First-principles data

TASK gives interstitial C near the interface of SiO₂ with the polar 4H-SiC faces, (0001) and (000-1) (2.1 Å into the amorphous SiO2 from interface 1, the Si face, (0001), of 4H-SiC against SiO2, bonded to 1 O at charge +2, bonded to 1 H + 1 O + 1 Si at charge -1) (remark: one site in one model; its rebonding leaves an atom further out short of a bond; the defect moves or rebonds away from this site; its depth differs with its charge; the same calculation in HSE06 missed its lab check) a transition level above valence band of 4H-SiC (+2/0) of 0.65 eV. r2SCAN+rVV10 on rev-vdW-DF2 geometries predicts that an ordered monolayer of the amine C12H27N (R-NH2 → RNH2*, R = dodecyl) on Ni(111) (clean surface) (molecular coverage 3.85 nm⁻², 1 per periodic cell) (remark: this kind of calculation missed its lab check; such changes were mostly too negative) has a change in work function on coating of -2.63 eV.